Simulation summary

At the PBEsol + transition-state theory with r2SCAN vibrations level, complex of one Rh atom on an Si site and one Si vacancy in Rh2Si (#62) (remark: the same calculation in r2SCAN missed its lab check on diffusion in compounds; a lower path may exist) shows a log10(D_defect,a / cm² s⁻¹) at 300 °C of -25.1.

At the RPBE + transition-state theory with r2SCAN vibrations level, the surface vacancy on fcc Rh(100) (without surface reconstruction) (remark: the same calculation in r2SCAN missed its lab check on pure metals' adatoms) shows a log10 of the single-defect diffusivity in cm² s⁻¹ at 300 °C of -9.9, a log10 δD_s (cm³/s) at 100 °C of -29.7, a log10 δD_s (cm³/s) at 300 °C of -22.4 and a log10 δD_s (cm³/s) at 400 °C of -20.3.